r²SCAN gives Ni3Au2Ga8 (Cmmm) a resistivity times mean free path along worst axis of 13.7 ×10⁻¹⁶ Ω m².